Computed values

Cl on S's site in free-standing monolayer 1T-PtS2 | HSE06 (remark: such sites, shapes and spins missed their lab check) | Cl–Pt bond length to the nearest neighbor (q = -1) 2.38 Å | Q_B(Cl) at q = -1 -0.45 e